[MGGAC] vanadium(IV) oxide(R): near-Fermi-level density of states (DOS, window half-width ≈ 0.4 eV) = 0.405 states/eV per atom, spin polarization near the Fermi level = 99.81 %, highest spin magnetic moment among all atomic sites = 1.119 Bohr magnetons
[hybrid DFT (HSE06)] Cr2Co in I4/mmm, Al(Co), 1 out of 9: near-Fermi-level density of states (DOS, window half-width ≈ 0.4 eV) = 0.452 states/eV per atom
[hybrid DFT (HSE06)] TaWS2Se2, Br substituting for Se (next to 1 Ta and 2 W) in a sheet, 1 in 12: near-Fermi-level density of states (DOS, window half-width ≈ 0.4 eV) = 0.275 states/eV per atom
[SOGGA] Ca3La3Pd4 in C2, Pt(Pd) (site 1 of 3), 1 out of 12: near-Fermi-level density of states (DOS, window half-width ≈ 0.4 eV) = 0.750 states/eV per atom
[DFT-LDA] TiMoSeTe3 in C2/m: near-Fermi-level density of states (DOS, window half-width ≈ 0.4 eV) = 0.698 states/eV per atom
[DFT (r2SCAN)] CoAuSn2 in P-3m1, Cu(Au), 25% Cu substitution: near-Fermi-level density of states (DOS, window half-width ≈ 0.4 eV) = 0.574 states/eV per atom
[r2SCAN+SOC] Hf3Ta2NbC6 in P3m1, V substituting for Ta (site 1 of 2), 1 in 6: near-Fermi-level density of states (DOS, window half-width ≈ 0.4 eV) = 0.252 states/eV per atom
[hybrid DFT (HSE06)] ordered Mg2.5Zn0.5Ga in P63/mmc, Au(Mg) (4-fold site), 1 out of 30: near-Fermi-level density of states (DOS, window half-width ≈ 0.4 eV) = 0.245 states/eV per atom
[DFT-LDA] LaNiCu11 in P-1: near-Fermi-level density of states (DOS, window half-width ≈ 0.4 eV) = 0.371 states/eV per atom
[revTPSS] LaYAlGa in I-4m2: near-Fermi-level density of states (DOS, window half-width ≈ 0.4 eV) = 0.502 states/eV per atom
[DFT (PBEsol)] V2W in C2/m: near-Fermi-level density of states (DOS, window half-width ≈ 0.4 eV) = 1.129 states/eV per atom, Hill shear modulus = 79.17 GPa, E_VRH = 213.7 GPa, ν_VRH = 0.350, vL (polycrystal) = 5.490 km s⁻¹, transverse elastic wave velocity in the polycrystal = 2.638 km s⁻¹
[hybrid DFT (HSE06)] V2MoFe in Fm-3m: near-Fermi-level density of states (DOS, window half-width ≈ 0.4 eV) = 0.264 states/eV per atom
[DFT (PBEsol)] AlB2-type tungsten diboride: near-Fermi-level density of states (DOS, window half-width ≈ 0.4 eV) = 0.447 states/eV per atom
[optPBE-vdW] CrFe2Al in F-43m (remark: doubtful): near-Fermi-level density of states (DOS, window half-width ≈ 0.4 eV) = 0.953 states/eV per atom, spin polarization near the Fermi level = -15.44 %, highest spin magnetic moment among all atomic sites = 2.281 Bohr magnetons
[DFT (r2SCAN)] Mn4Co5Ni in P4/mmm, Fe substituting for Mn (14-fold site), 25% Fe: near-Fermi-level density of states (DOS, window half-width ≈ 0.4 eV) = 0.728 states/eV per atom, spin polarization near the Fermi level = 3.73 %, net spin magnetisation per cell = 20.55 Bohr magnetons, highest spin magnetic moment among all atomic sites = 3.312 Bohr magnetons
[EV93] Sr2LuWO6 in C2/m: near-Fermi-level density of states (DOS, window half-width ≈ 0.4 eV) = 0.389 states/eV per atom
[AM05] LaAu5 in P6/mmm, Zn(Au) (6-fold site), 6.67% Zn substitution: near-Fermi-level density of states (DOS, window half-width ≈ 0.4 eV) = 0.565 states/eV per atom
[DFT (PBEsol)] cubic perovskite CsEuF3, Ca(Eu), 1 out of 8: near-Fermi-level density of states (DOS, window half-width ≈ 0.4 eV) = 1.370 states/eV per atom, spin polarization near the Fermi level = 97.86 %, net spin magnetisation per cell = 48.78 Bohr magnetons, highest spin magnetic moment among all atomic sites = 6.730 Bohr magnetons
[r2SCAN-L] Hf2ZrW3C6 in C2/m: near-Fermi-level density of states (DOS, window half-width ≈ 0.4 eV) = 0.285 states/eV per atom
[DFT (PBEsol)] Nb2Ir9Rh in P4/mmm, neutral Rh vacancy, 48-atom cell: near-Fermi-level density of states (DOS, window half-width ≈ 0.4 eV) = 0.776 states/eV per atom
[HISS] Y4AsP2Se in P2/m, Te(Se), 1 out of 4: near-Fermi-level density of states (DOS, window half-width ≈ 0.4 eV) = 0.198 states/eV per atom
[r2SCAN+rVV10] L12 PdCu3 in Pm-3m, Ta(Pd), 1 out of 8: near-Fermi-level density of states (DOS, window half-width ≈ 0.4 eV) = 0.391 states/eV per atom
[r2SCAN+D3(BJ)] TaW3Mo2N6 in P3m1: near-Fermi-level density of states (DOS, window half-width ≈ 0.4 eV) = 0.635 states/eV per atom
[TM] Pd5AgSi in P4/mmm, Au(Pd) (12-fold site), 1 out of 20: near-Fermi-level density of states (DOS, window half-width ≈ 0.4 eV) = 0.505 states/eV per atom